DFT results

When SrCa₂Au (space group No. 62) is calculated with DFT-r2SCAN, the net magnetization is 0.08 μB/atom.
When Sc₂FePdC (space group No. 123) is calculated with DFT-r2SCAN, the d ln M/d ln V is 1.23 and the bulk modulus −V(∂P/∂V) is 126 GPa.